Formula & Space group & System & Functional & Remark & Result \\
\hline
monoclinic HfO2 & P21/c & F on O's site next to interstitial N, in its lowest form at each charge & DFT (r2SCAN) & the pair may not be bound; not checked against measurements & relaxation volume of the defect with charge +2, electron chemical potential at the VBM 3.4 Å^3; Ω_rel for q = +2 with E_F at the conduction-band minimum 5.1 Å^3; strain derivative of the defect formation energy, dE_f/dε, for biaxial tension in the (001) plane, q = +2, E_F at the VBM -63 meV/%; formation energy change per unit tensile strain under [100] uniaxial stress, q = +2, E_F at the valence band maximum 24 meV/% \\
Cl⁻ + SnCl2I⁺ ion-pair channel of gas-phase SnCl3I under electron impact & - & - & CCSD(T)//ωB97X-D3(BJ) & not checked against measurements & thermochemical reaction threshold ΔE(0 K) 8.24 eV \\
neutral K atom interacting with a neutral Br atom in vacuum & - & different orbitals for different spins, lowest state found & scalar-relativistic r2SCAN & - & N_α − N_β at R = 0.2 Å 0.00; N_α − N_β at R = 0.25 Å 0.00; N_α − N_β at R = 0.3 Å 0.00; N_α − N_β at R = 0.35 Å 0.00; N_α − N_β at R = 0.4 Å 0.00; N_α − N_β at R = 0.45 Å 2 \\
polar orthorhombic (Pca21) ZrO2 with Lu on 3.12% of the cation sites and Ta on 3.12% of the cation sites & - & stress-free, one quasi-random Zr30LuTaO64 cell, uniform polarization reversal with the polar and spacer layers swapping roles & DFT (r2SCAN) & not checked against measurements; another path to the same state is lower & polarisation switching barrier 72.7 meV per formula unit \\
gaseous InMe & - & name: methylindium & ωB97M-V//ωB97X-D3(BJ) & more diffuse functions might bind the anion more & proportion of In 5p character in the extra electron's orbital in the optimised anion structure 98 %; RMS orbital radius of the additional electron in the relaxed negative ion 3.0 Å \\
Al2O3/SiO2/Si(001) & - & O atom (bonded to 2 Si at 1.63 to 1.65 Å with an angle of 150°; 1.7 Å from the defect's centre; 0.1 Å into the amorphous SiO2 from the Si/SiO2 interface at the channel's lower face) at a Si dangling bond (backed by two Si and one O) (charge 0; spin moment 1 μB; 0.5 Å into the Si from the Si/SiO2 interface at the channel's lower face) in a stack & HSE06 ΔSCF & atoms' shifts narrowly missed their lab check; one small model of the interface; the mean of any spin-split line & O 1s CLS vs. the same atom with the defect absent -0.07 eV \\
monoclinic Hf0.5Zr0.5O2, space group P21/c, doped with scandium (12.5% of cation sites) and containing 3.12% compensating oxygen vacancies & - & in-plane lattice fixed to the polar phase's (001) plane at 0% biaxial strain, most stable orientation of this phase, one Hf14Zr14Sc4O62 special quasirandom structure & DFT (PBEsol) & not checked against measurements & minimum pseudocubic lattice parameter 5.038 Å; intermediate pseudocubic lattice parameter 5.209 Å; longest cell edge in the pseudocubic setting 5.283 Å \\
regular Si-O bond near the interface of SiO2 on Si0.5Ge0.5(001) strained to Si & - & 0.6 Å into the Si0.5Ge0.5 from interface 1, total charge 0, reaction: Si-O + H2 → Si-H + H-O & hybrid DFT (HSE06) & one path at one site in one model; not checked against measurements & activation energy for the reverse reaction, E_a,r 0.75 eV \\
amorphous In-Ga-Zn oxide (In:Ga:Zn = 10:1:1) & - & In atom (bonded to 6 O; 3.73 Å from the defect) at an O vacancy holding two H (charge +2; as one H on metal and a hydroxyl; the missing O was bonded to 4 In; nearest metals In at 2.1 Å, In at 2.2 Å, In at 2.3 Å, In at 2.3 Å and In at 3.4 Å) & DFT (r2SCAN) & such values missed their lab check, which had only other elements; a learned potential made the glass; the sign means little, as η is near 1 & ¹¹⁵In quadrupolar coupling constant C_Q -202 MHz; quadrupolar asymmetry parameter η_Q 0.95 \\
the gas-phase dissociative ionization e⁻ + CF3CH2OCF2CHF2 → CHF2CF2OCHCF3 + H⁺ + 2 e⁻ & - & parent molecule: 1,1,2,2-tetrafluoroethyl 2,2,2-trifluoroethyl ether & PBE0-D3(BJ)//ωB97X-D3(BJ) & - & thermochemical reaction threshold ΔE(0 K) 17.70 eV \\
bare Cu(111) & - & reaction HfCl4 → HfCl3* + Cl* at a full inhibitor layer of hexafluoroacetylacetone (enol) (bound by Hhfac → C5HO2F6* + ½ H2; 2.7 per nm²), 1.48 nm² cell & r2SCAN+rVV10 & the inhibitors move aside, over an unknown barrier & d_TS(Hf–Cl), reacting atoms 3.01 Å; d_TS(Cl–Cu), reacting atoms 2.37 Å \\
the gas-phase protolysis Al(CH3CH(CH3)O)(CH3)2 + HCOOH → Al(CH3CH(CH3)O)(HCOO)(CH3) + CH4 & - & - & ωB97M-V//ωB97X-D3(BJ) & - & Eckart-barrier tunneling enhancement factor at the highest saddle point at 100 °C 1; Eckart-barrier tunneling enhancement factor at the highest saddle point at 200 °C 1; Eckart-barrier tunneling enhancement factor at the highest saddle point at 300 °C 1; Eckart-barrier tunneling enhancement factor at the highest saddle point at 400 °C 1 \\